Calculated properties

- SbGaSe2S, 2D sheet: HSEsol computed lowest direct bandgap 1.810 eV
- gallium telluride (GaTe), 2D sheet, bilayer, parallel stacking, Te over Ga: PBE+D3(BJ) computed lowest direct bandgap 1.272 eV
- InGaSe2, 2D sheet: LDA computed lowest direct bandgap 1.460 eV
- molybdenum diselenide (MoSe2), 2D sheet, two monolayers stacked with a 180° twist, selenium above molybdenum: r2SCAN+rVV10 computed lowest direct bandgap 1.624 eV
- calcium chloride (CaCl2), 2D sheet, bilayer, 0° twist, Cl over deeper-lying Cl: GGA-PBE computed lowest direct bandgap 5.865 eV
- Bi2SSe2, 2D sheet: r2SCAN+rVV10 computed lowest direct bandgap 1.528 eV
- SnSSe, sheet, two layers, turned 180°, Se over S: HSEsol computed lowest direct bandgap 1.739 eV
- Zn2PI, 2D sheet: HSE computed lowest direct bandgap 2.053 eV
- ScGe2SbS5, 2D sheet: rVV10 computed lowest direct bandgap 0.963 eV
- indium monotelluride (InTe), 2D sheet, bilayer, parallel stacking, Te over In: HSE computed lowest direct bandgap 1.671 eV
- ZrSSe, 2D sheet: PBE+D3(BJ) computed lowest direct bandgap 1.235 eV
- zirconium disulfide (ZrS2), 2D sheet, 2L, θ = 180°, S atop S: r2SCAN+rVV10 computed lowest direct bandgap 1.949 eV